Simulation summary

Within r2SCANh, O32Pb16SiTi7 (Cm) is found to have a calculated SOC-corrected band gap of 3.40 eV, a volumetric mass density of 7.04 g/cm³ and a signed distance to the hull of all other phases (positive above) of 104 meV atom⁻¹.
The (120) surface plane of InO (indium monoxide) (Pbca) was studied in r2SCAN meta-GGA, where its surface formation energy equals 1.01 J/m2.
Within r2SCAN meta-GGA, Co2FeY2 (Immm) is found to have an average vacancy-set energy of 1.65 eV.
Within r2SCAN+rVV10, the BiCuP2Te6(10-17) surface (R-3) is found to have a surface formation energy of 0.32 J/m2.
Sc2WC2 (C2/c) was studied in a learned potential, Reuss's bound at 300 K, on a structure that the potential relaxed and DFT didn't, where its Reuss bulk modulus at 300 K from a machine-learning interatomic potential equals 153.4 GPa.
Cd4SiSe6 (Cc) was studied in r2SCAN meta-GGA, where its r2SCAN-calculated ε_inf equals 6.60.
monticellite (CaMgSiO4) (Pnma) was studied in HSE06 hybrid DFT, where its calculated minimum direct band gap equals 6.52 eV, its volumetric mass density equals 3.05 g/cm³ and its signed distance to the hull of all other phases (positive above) equals -17 meV atom⁻¹. Experimentally, it has a density of 3.046 g/cm³ (monticellite, 298 K).
Within r2SCAN meta-GGA, Ti2Ge3Si (C2221) is found to have an elastic shear modulus of 99 GPa and a Young's modulus of 237 GPa.
Within r2SCAN meta-GGA, As2K2PPt4 (I-4m2) is found to have a mean atomic volume of 19.6 Å3/atom.
Within rev-vdW-DF2, NbSe4Zr (P2/m) is found to have an E_form of -1.08 eV per atom.
antiperovskite InLa3N (Pm-3m) was studied in r2SCAN+rVV10, where its elastic shear modulus equals 47 GPa and its Young's modulus equals 115 GPa.
Within r2SCAN meta-GGA, NY2 (P-3m1) is found to have a largest site-resolved magnetic moment of 0.13 Bohr magnetons, a net magnetization of 0.00 T and an abs((N_↑ − N_↓)/(N_↑ + N_↓)) at EF of 0.00 %.